First-principles data

When a neutral vacant Cu site in YCuS₂ (P2₁/c, No. 14) (32-site supercell, all Δμ = 0 relative to the elemental phases) is calculated with LDA (remark: doubtful: it includes the strain energy of another functional's geometry), the ΔE_f is 0.78 eV.
When full-Heusler TiMn₂Al is calculated with LDA, the net magnetic moment μ is 0.72 Bohr magnetons per atom.